DFT results

When the (557) facet of rhodium (Rh) [Fm-3m] (miscut from (111), without reconstruction) is calculated with LDA on rescaled PBEsol geometries (remark: not checked against measurements), the surface energy γ is 2.86 J/m^2.
We ran harmonic transition-state theory on optB88-vdW//rev-vdW-DF2 on Mo(CO)6* dissociation into Mo(CO)5* and CO* on O-precovered Mo(110) (4.6 O/nm²) (slab area 1.75 × 10⁻¹⁴ cm² per cell) (remark: the same calculation in rev-vdW-DF2 missed its lab check on clean surfaces' barriers; may be too fast, as any rise to the separated fragments isn't counted) and found that its 200 °C forward rate constant, log10(k/s⁻¹) is 9.0, its 300 °C forward rate constant, log10(k/s⁻¹) is 9.6, its 400 °C forward rate constant, log10(k/s⁻¹) is 10.0 and its log10 of the reactive uptake coefficient at 300 °C, excluding site blocking by the layer is 0.0.
We ran rev-vdW-DF2 + harmonic transition-state theory on O migration toward the interior of NiSi at its Ni/Si-terminated (111) facet (axes b < a < c, the most weakly bound atom of an adsorbed layer of 5.2 O atoms/nm² (4 per cell), with the others left on the surface, from its most stable site on the surface to that up to 2.15 Å deep) (remark: not checked against measurements; the layer reconstructs the surface, and other reconstructions may be lower; rough, as the saddle is mainly a motion of other atoms; the saddle leads to a state with a displaced host atom) and found that its base-10 logarithm of the rate constant in s⁻¹ at 200 °C is -9.9, its base-10 logarithm of the rate constant in s⁻¹ at 300 °C is -5.9 and its base-10 logarithm of the rate constant in s⁻¹ at 400 °C is -3.1.
When an isolated He atom on free-standing pristine single-layer 1H-WSe2 (in its well within the opening) is calculated with rev-vdW-DF2 on r2SCAN+rVV10 geometries, the size of the largest atomic moment that opposes the main one (in its PAW sphere) is 0.32 μB and the size of the largest atomic moment (in its PAW sphere) is 0.32 μB.
We ran transition-state theory on rev-vdW-DF2//r2SCAN+rVV10 on tetrakis(dimethylamido)hafnium adsorbed on a full inhibitor layer of 1,3-dimethylimidazol-2-ylidene (bound by IMe → C5H7N2* + ½ H2; 3.8 per nm²), less one molecule per cell, on clean ruthenium (0001) surface (lateral cell area 1.57 nm², under 10 Pa of gas) (remark: not checked against measurements; with estimated vibrations) and found that its log₁₀ of the equilibrium fractional surface coverage of the undissociated molecule at 250 °C, reactions excluded is -7.9.
We ran ωB97X-D3(BJ) on gaseous ZnClBr⁺ (doublet, cation of: bromochlorozinc) and found that its zero-point energy E_ZP is 0.051 eV.
We ran ωB97X-D3(BJ) on the homogeneous gas reaction RhH(CO)4 + H → Rh(CO)4 + H2 (abstraction by H) and found that its Rh Hirshfeld charge (first product) is 0.12 e, its H–H bond distance (new bond, second product) is 0.76 angstrom and its MBO(H–H) for the new bond in product 2 is 1.00.
When the second intermediate in the aqueous cleavage of the Ge-H bond of Ge(SiH3)F2-H (a cluster model of SiGe) by HF2⁻ (3 further explicit waters, etchant at 1 mol/L, associative path; at this point: adduct) is calculated with B3LYP-D4/C-PCM, the Ge–H distance to the leaving group is 1.537 angstrom.
When HCl adsorbed on hydroxylated monoclinic HfO2(-111), with 2.3 terminal OH and 2.3 bridging OH per nm² (coverage 0.76 per nm², intact) is calculated with RPA@PBEsol//r2SCAN+rVV10 (remark: not checked against measurements; at best metastable, as a reacted form is lower in r2SCAN+rVV10), the binding energy to the surface (negative if bound) is -0.45 eV.
We ran r2SCAN meta-GGA on an O atom (bonded to 1 In, 1 Ga and 1 Zn; 3.55 Å from the defect) at an O vacancy holding two H (charge +2; as one H on metal and a hydroxyl; the missing O was bonded to 2 In and 1 Ga; nearest metals Ga at 1.8 Å, In at 2.1 Å, In at 3.0 Å, Ga at 3.7 Å and Ga at 3.7 Å) in amorphous InGaZnO4 (remark: such values missed their lab check; a learned potential made the glass) and found that its oxygen-17 quadrupolar coupling C_Q is 5.78 MHz and its η_Q is 0.72.
When the reaction O-[C4H12NSi]* + Ru(acac)3 → O-Ru(acac)2* + [C4H12NSi]acac (Ru(acac)3 = tris(acetylacetonato)ruthenium) at a full inhibitor layer of bis(dimethylamino)dimethylsilane (bound by SiMe2(NMe2)2 + H* → SiC4H12N* + C2H7N; 2.1 per nm²) on amorphous SiO2 with 4.1 OH per nm² (1.45 nm² cell) is calculated with rev-vdW-DF2//r2SCAN+rVV10 (remark: not checked against measurements; a higher saddle may lie on the way; one patch of a glass that a learned potential made; the slab has a lower form), the energy of the transition state with respect to the separated reactants is 3.08 eV.
When Mn substituting for Hf at the 180° domain wall on (010) in ferroelectric orthorhombic (Pca2_1) Hf0.5Zr0.5O2 (for a defect in the 0 charge state at (0, 0, 0) of the nonpolar parent cell, one per 53 Å² of wall, cation layers alternating along c, tetragonal distortion inverted, polar layers in registry, Pbca-like wall advancing as O moves through the cation plane) is calculated with r2SCAN on r2SCAN+rVV10 geometries (remark: not checked against measurements), the activation energy for the domain wall to step through the defect (easier direction) is 0.800 eV, the activation energy of the single wall step that crosses the defect, taken in the harder direction is 1.081 eV, the E_a for domain-wall motion past the defect (overall, easy direction) is 1.108 eV, the highest overall energy barrier for domain-wall motion past the defect in the harder direction is 1.109 eV and the domain-wall propagation barrier in the absence of the defect, at equal wall area is 0.774 eV.
When the Re_i defect in AlRe2 [I4/mmm] is calculated with RPBE (remark: the same calculation in r2SCAN missed its lab check on diffusion in compounds; a lower path may exist), the migration barrier in the basal plane is 0.80 eV, the activation enthalpy of diffusion perpendicular to c, ΔH_f + ΔH_m, at stoichiometry and 300 °C is 8.45 eV, the diffusion barrier within the basal plane with the lowest metastable state along the pathway as the energy zero is 0.32 eV, the c-axis migration barrier is 0.79 eV and the activation energy for diffusion along c (formation + migration), stoichiometric crystal at 300 °C is 8.44 eV.
When a vacuum-separated ZrO2 (111) slab containing 5 cation planes and constructed from the non-centrosymmetric orthorhombic structure (space group Pca2_1) (c as polar axis, peroxo groups on both surfaces from 1 additional O per 46 Å² on each) is calculated with PBEsol on r2SCAN+rVV10 geometries (remark: not checked against measurements; includes the effect of the field from its faces' net charge; it may have no barrier to the lower form; only metastable), the surface excess energy per unit area relative to the parent crystal and gaseous O2 at 0 K, averaged over both sides is 1.369 J/m^2, the formation energy relative to monoclinic P21/c bulk and gas-phase O2 at 0 K is 443.3 meV per cation and the adsorption energy per O atom as peroxide, relative to the bare film and O2 (negative if favorable) is 0.223 eV.
When Y/1H-MoS2 free-standing monolayer with two adjacent top-face S monovacancies (one Y atom) (binding site reached from above the sheet) is calculated with r2SCAN+rVV10 (remark: this method missed its lab check), the height above the mid-plane of the sheet is 2.30 angstrom.
We ran r2SCAN-D4//ωB97X-D3(BJ) on the reaction NbF2Cl2(g) + e⁻ → NbF2Cl⁺(g) + Cl(g) + 2e⁻ (remark: not checked against measurements) and found that its thermodynamic energy threshold E_thr at 0 K is 12.41 eV.